Crystal  Symmetry  Case  Theory  Result  experimental value
CuLa2O6Sn  P21/c  -  r²SCAN+rVV10  largest atomic moment 0.54 μB; magnetisation 0.00 T; lead of parallel spins over the best other order -110 meV per magnetic atom  -
AlKO4Ti  P31c  -  HSE06 hybrid DFT  volume 16.6 Å³ per atom  -
RbBe2CN3  C2  -  r²SCAN+rVV10  bulk modulus 76 GPa  -
Cl4KMn  Aea2  -  r²SCAN+U  volume 31.0 Å³ per atom  -
CrO2Sr  P4/mmm  -  HSE06 hybrid DFT  calculated least direct gap 2.54 eV; density 5.24 g/cm³  -
Fe2Ir  I4/mmm  -  r2SCAN meta-GGA  largest atomic moment 3.13 μB; magnetisation 2.08 T; size of the spin polarisation at Fermi level 40 %; lead of parallel spins over the best other order 60.6 meV per magnetic atom  -
Na2SiO3  Cmc21  -  r2SCAN meta-GGA  density 2.65 g/cm³; energy above competing phases -46 meV/atom; cohesive energy 5.11 eV/atom  density = 2.614 g/cm³
Al2PdRu  Fm-3m  -  r2SCAN meta-GGA  formation energy -0.85 eV per atom  -
As2BaBeLi2  I4/mmm  NM calculation  r2SCAN meta-GGA  formation energy -0.80 eV per atom  -
CuPtO2  I4122  -  r2SCAN meta-GGA  largest atomic moment 0.59 μB; magnetisation 0.00 T; lead of parallel spins over the best other order -21.2 meV per magnetic atom  -
B2RhY  Pnma  NM calculation  r2SCAN meta-GGA  volume 12.6 Å³ per atom  -
SrPdCl6  C2/c  -  r²SCAN+rVV10  energy to give off Cl2 1.00 eV per molecule; mass that the first step gives off as Cl2 8.7 %  -
Au3CsTe2  P-3m1  -  r²SCAN+rVV10  formation energy -0.38 eV per atom  -
CrNa2O3  Fddd  -  r2SCAN meta-GGA  density 3.93 g/cm³; energy above competing phases 70 meV/atom; cohesive energy 4.38 eV/atom  -
Be2KPt2  I4/mmm  -  r2SCAN meta-GGA  magnetic moment 0.00 μB per atom  -
MnCoIrSi  P21/m  -  r2SCAN meta-GGA  largest atomic moment 3.47 μB; magnetisation 1.18 T; size of the spin polarisation at Fermi level 87 %; lead of parallel spins over the best other order 55 meV per magnetic atom  -